The band of the bend of OH bonded to two Hf (the higher in wavenumber of 2 such; 3 modes per cell) on hydroxylated monoclinic HfO2(-111), with 2.3 terminal OH and 2.3 bridging OH per nm² (1.3 nm² cell) was studied in rev-vdW-DF2 (remark: such values missed their lab check in r2SCAN+rVV10), where its intensity-weighted ⟨ν̃_harm⟩ equals 1079 1/cm.

3C-SiC (space group F-43m) doped with 1.5×10²¹ cm⁻³ As occupying 3.12% of the Si sites (periodically repeated neutral dopants, lattice constants fixed at the undoped r2SCAN values, no SOC) was studied in LAK on r2SCAN geometries (remark: not checked against measurements), where its VBM shift upon doping, with host-core alignment equals -0.055 eV, its VBM spectral weight equals 100 %, its As share of the VB edge equals 0.6 %, its doping-induced conduction band edge shift (aligned at the host cores) equals -0.094 eV, its spectral weight retained by the conduction band edge equals 100 % and its As share of the CB edge equals 3.9 %.